First-principles data

Formula	Symmetry	System	Theory	Mean surface energy γ [J/m2]	Mean surface stress (f$_{xx}$ + f$_{yy}$)/2 (tension positive) [N/m]
SrV$_6$O$_{11}$	P6$_3$/mmc	(10$\bar{1}$0) surface, terminated by Sr (out of SrVO$_4$), with O beneath and, on the other side, terminated by VO$_4$ (out of SrVO$_4$), with 4 V beneath	r²SCAN	1.59	1.3
Sr2CuOsO6	I4/m	(001) surface, ending in CuOsO4 over O and, on the other side, ending in O over 2 Sr	r²SCAN	1.03	1.3
Cu$_2$HgGeTe$_2$S$_2$	Fmm2	(001) surface, terminated by a half-occupied layer of Cu, with 2 S beneath and, on the other side, terminated by a half-occupied layer of Cu, with 2 Te beneath	r²SCAN	0.33	-0.2
Ca3Co4P4	I-43m	(211) surface, ending in Ca (out of CaCoP) over P and, on the other side, ending in CoP (out of CaCoP) over 2 Co	r²SCAN	1.36	1.0
TiSn$_7$O$_{16}$	Immm	(110) surface, terminated by 4 O, with TiSn$_3$ beneath and, on the other side, terminated by 4 O, with 4 Sn beneath	r²SCAN	1.37	1.6
La3Rh4Sn13	Pm-3n	(111) surface, ending in 3 Sn over 3 Sn and, on the other side, ending in 3 Sn over Sn and 3 Sn	r²SCAN	0.97	1.0
Sc$_4$Ru$_3$Al	R$\bar{3}$m	(01$\bar{1}$2) surface, terminated by 2 Sc, with 2 Ru beneath and, on the other side, RuAl-terminated, with 2 Sc beneath	r²SCAN	2.07	2.0
La$_3$Pt$_4$	R$\bar{3}$	(10$\bar{1}$1) surface, La-terminated, with Pt and Pt beneath and, on the other side, La-terminated, with Pt beneath	r²SCAN	1.17	1.1
SrLaGa$_4$	P6/mmm	(0001) surface, terminated by 2 Ga, with La beneath and, on the other side, Sr-terminated, with 2 Ga beneath	r²SCAN	1.07	-0.5
L21-Ni$_2$TiAl	-	(111) surface, Ni-terminated, with Al beneath and, on the other side, Ti-terminated, with Ni beneath	r²SCAN	2.32	2.3
Co4ZnSi3	R3	(01-12) surface, ending in Si over CoSi and, on the other side, ending in Zn over CoSi	r²SCAN	2.20	2.4
ZrIr$_3$B$_4$	P6$_3$/m	(0001) surface, ZrIr$_3$B$_3$-terminated, with B beneath and, on the other side, B-terminated, with ZrIr$_3$B$_3$ beneath	r²SCAN	2.33	3.7
Ta3Sb	Pm-3n	(110) surface, ending in Sb over Ta and, on the other side, ending in Ta over Ta and Ta	r²SCAN	2.08	3.3
w-BAs	-	(10$\bar{1}$1) surface, B-terminated, with As beneath	r²SCAN	1.95	0.8
CaP$_4$	P2$_1$/c	(001) surface, terminated by a half-occupied layer of P, with Ca beneath and, on the other side, terminated by a half-occupied layer of P, with P and P beneath	r²SCAN	0.84	0.3
Zr$_5$Al$_4$	P6$_3$/mcm	(0001) surface, Zr$_3$Al$_3$-terminated, with Zr$_2$Al beneath and, on the other side, Zr$_2$Al-terminated, with Zr$_3$Al$_3$ beneath	r²SCAN	1.93	1.6
BaAgAuBi$_2$	P2$_1$/m	(001) surface, Ba-terminated, with Bi beneath and, on the other side, Ag-terminated, with 2 Bi beneath	r2SCAN+rVV10	0.74	0.0
SrPdSnGe$_2$	I4mm	(001) surface, Sr-terminated, with Sn beneath and, on the other side, Pd-terminated, with 2 Ge beneath	r²SCAN	0.86	-0.1
SrAuAl$_4$Ge$_2$	R$\bar{3}$m	(10$\bar{1}$1) surface, Al-terminated, with Ge beneath and, on the other side, Sr-terminated, with Al beneath	r²SCAN	1.10	0.6
CaCrOTe$_2$	C2/m	(001) surface, terminated by a half-occupied layer of Te, with Ca beneath and, on the other side, terminated by a half-occupied layer of Te, with Te and Cr beneath	r²SCAN	0.35	0.6
ScInSe2	R3m	(01-12) surface, ending in half a plane of In over Se	r2SCAN+rVV10	0.55	0.4
Th$_7$Ir$_3$	P6$_3$mc	(10$\bar{1}$1) surface, Ir-terminated, with 3 Th and 2 Th beneath and, on the other side, Th-terminated, with Th$_4$Ir$_2$ beneath	r²SCAN	1.32	1.4
Cu$_2$CdSiS$_4$	I$\bar{4}$2m	(103) surface, Cu-terminated, with S beneath and, on the other side, S-terminated, with Si beneath	r²SCAN	0.57	0.2
CdBeTe$_2$	Pmc2$_1$	(100) surface, BeTe-terminated, with CdTe beneath and, on the other side, CdTe-terminated, with BeTe beneath	r2SCAN+rVV10	0.36	0.3